According to MACE-MPA-0 (machine-learned potential), Ga4Al3As3Sb4 in R3m (remark: without LO-TO splitting) has a highest Γ-point phonon frequency of 331 cm-1.
At the PET-OMAD-S (machine-learned potential) level, Cs2TlGaCl6 (cesium thallium gallium chloride) in P4/mmm (remark: without LO-TO splitting) shows a highest Γ-point phonon frequency of 248 cm-1.
According to PET-OMat-S (machine-learned potential), YSc2In2N5 (yttrium scandium indium nitride) in I4/mmm (remark: without LO-TO splitting) has a highest Γ-point phonon frequency of 592 cm-1.
According to MACE-MPA-0 (machine-learned potential), ZrCo7 in P-6m2 (remark: without LO-TO splitting) has a highest Γ-point phonon frequency of 256 cm-1.
At the PET-OMat-S+D3(BJ) (machine-learned potential) level, C2H12F6N6Ti in C2/m (remark: without LO-TO splitting) shows a highest Γ-point phonon frequency of 3472 cm-1.
At the PET-MAD-S 1.6 (machine-learned potential) level, intermetallic Nb2MoAu2 in I4/mmm (remark: without LO-TO splitting) shows a highest Γ-point phonon frequency of 213 cm-1.
At the PET-MAD-S 1.6 (machine-learned potential) level, Ta4SnC2Te in P-6m2 (remark: without LO-TO splitting) shows a highest Γ-point phonon frequency of 604 cm-1.
According to EAM (force field), intermetallic Pd6NiAg in P4/mmm (remark: without LO-TO splitting) has a highest Γ-point phonon frequency of 218 cm-1.
At the rVV10 level, C10H10F6BrN2P in C2/m (remark: without LO-TO splitting) shows a highest Γ-point phonon frequency of 3165 cm-1.
At the PET-MAD-S 1.6+D3(BJ) (machine-learned potential) level, CH4 in I-43m (at 1 GPa) (remark: without LO-TO splitting) shows a highest Γ-point phonon frequency of 3150 cm-1.
At the MACE-MPA-0 (machine-learned potential) level, In5AlP3Sb3 in P3m1 (remark: without LO-TO splitting) shows a highest Γ-point phonon frequency of 392 cm-1.
At the MACE-MPA-0+D3(BJ) (machine-learned potential) level, SrMnSeO6 in P312 (remark: without LO-TO splitting) shows a highest Γ-point phonon frequency of 651 cm-1.